Calculated properties

tetragonal NaZn4P3 (P4/mmm) by r²SCAN+rVV10 (remark: without LO-TO splitting) => highest phonon wavenumber at q = 0 (without LO–TO splitting) 323 cm^-1
trigonal CdSb2Br2 (P-3m1), treated as non-magnetic by rev-vdW-DF2 => V/N 32.2 Å³/atom
rhombohedral Hg2AuSbF6 (R-3), wavelength: 633, thickness: 10 by r²SCAN => b* color value (+ yellow, − blue) 17, metric chroma (C*) 17, solar-weighted absorptance of a planar surface 39 %, visible light transmittance of a 10 nm thick film 93 %, width of the spectral range with hyperbolic behavior 2.64 eV
hexagonal Zr6RuAs2 (P-62m) by r²SCAN => formation enthalpy -0.82 eV/atom
tetragonal Na2Li7As3 (P4/mmm) by r²SCAN => electronic contribution to the dielectric constant 7.01, lowest optical phonon frequency at Γ -18 cm^-1, highest Γ-point phonon frequency including LO–TO splitting 433 cm^-1
tetragonal LaAu2Ge2 (I4/mmm) by r²SCAN => calculated band-gap energy 0.00 eV
trigonal tripotassium sodium disulfate (P-3m1) by HSE06 => formation enthalpy -1.93 eV/atom
cubic Sr3PbSe3S (Pm-3m) by HSE06 => calculated band-gap energy 1.75 eV
orthorhombic CaTa3ON5 (Cmcm) by r²SCAN => formation enthalpy -1.61 eV/atom
Zr3TcOs2 (Immm) by r²SCAN with the coupling to phonons => r2SCAN Sommerfeld coefficient 4.61 mJ/(mol K²)
monoclinic titanyl fluoride (Cc) by r²SCAN+rVV10 => formation enthalpy -3.53 eV/atom
tetragonal KNaAl4Ge2 (P4/nmm) by r²SCAN => magnetization M 0.00 μB/atom
LaTiN2 (P4/nmm) by r²SCAN => mass density 6.21 g cm⁻³, decomposition energy ΔEd (compound minus competing phases) 50 meV per atom, crystal binding energy relative to isolated atoms 6.23 eV/atom, DOS at the Fermi level 0.33 per eV per atom
Ba2Pd3Ge5 (Ibam) by a learned potential, quasi-harmonic to first order, on a structure that the potential relaxed and DFT didn't => MLIP-predicted CLTE at room temperature, averaged over the three axes 15.1 ×10⁻⁶ K⁻¹, MLIP-predicted mode-averaged Gruneisen parameter at room temperature 1.88, thermal pressure coefficient at room temperature from a machine-learning potential 3.64 MPa/K, a-axis CTE at room temperature (MLIP) 11.8 ×10⁻⁶ K⁻¹, linear thermal expansion coefficient along the b axis at room temperature from a machine-learned potential 20.0 ×10⁻⁶ K⁻¹, αc (300 K, MLIP) 13.6 ×10⁻⁶ K⁻¹
cubic MgRh4Al3 (Im-3m) by r²SCAN => mass density 7.98 g cm⁻³, decomposition energy ΔEd (compound minus competing phases) 6 meV per atom, crystal binding energy relative to isolated atoms 5.34 eV/atom, DOS at the Fermi level 0.18 per eV per atom
monoclinic BiAlO3 (Cm) by r²SCAN => magnetization M 0.00 μB/atom